Simulation summary

According to HSE06-D3(BJ)//r²SCAN+rVV10, the etch step (*Si)3Si• + CF3I(g) → (*Si)3SiI + CF3(g) (the dangling bond taking I from CF3I) on Si(111) whose top-layer Si atoms each carry one F (1.15 nm² cell) (remark: this method missed its lab check on barriers; no saddle was found; semilocal DFT tends to lower or remove radicals' barriers; the barrier from the intact adsorbed state is unknown) has an overall activation energy with desorption included, taken as the largest climb from any state to a later one of 0.12 eV.
At the BEEF-vdW on rescaled rev-vdW-DF2 geometries level, outward diffusion of H at the Ru/Si-terminated CsCl-type RuSi(110) surface (1.4 H atoms/nm², from its most stable site 2.15 to 4.3 Å deep to that up to 2.15 Å deep) (remark: not checked against measurements) shows an overall activation barrier E_a (not ZPE-corrected) of 0.17 eV.
According to r²SCAN+rVV10 on rescaled rev-vdW-DF2 geometries, subsurface H migration toward the (0001) surface of Ru (1.7 H atoms/nm², from its most stable site up to 2.15 Å deep to that on the surface) has an overall activation barrier E_a (not ZPE-corrected) of 0.01 eV.
According to RPBE//r²SCAN+rVV10, the etch step (*O)3ZrF + HF(g) + H2O(g) → (*O)2ZrF2···*OH + H2O(g) (HF adding across the Zr-O back bond, with H2O as the proton's relay; Zr in place of the reacting Si atom) on (101) surface of α-cristobalite SiO2 with a single-silanol density of 4.9 nm⁻² (1.63 nm² cell) (remark: r2SCAN+rVV10 missed its lab check on barriers; a better way to the gas may need less; a lower path may exist; no saddle was found) has an effective barrier (largest energy rise from an earlier to a later state along the pathway, including desorption) of 0.48 eV.